Compound & Case & Method & Remark & Initial-state O 1s core-level binding energy shift relative to the O average in the defect-free film [eV] & Initial-state O 1s core-level binding energy shift relative to the same atom in the defect-free structure [eV] \\
\hline
non-crystalline In–Ga–Zn oxide with [In]:[Ga]:[Zn] = 1:3:6 & O atom (bonded to 2 Ga and 1 Zn; 3.42 Å from the defect) at interstitial H (charge -1; as H on metal; nearest metals Ga at 1.6 Å, Zn at 1.9 Å, Ga at 2.5 Å, Zn at 3.2 Å and Zn at 3.5 Å) & r2SCAN & not checked against measurements; a learned potential made the glass; usually not the lowest form at this charge; without the cell's charged background, about 0.2 eV higher per unit of positive charge; with the core hole its sign may differ & -0.40 & -0.32 \\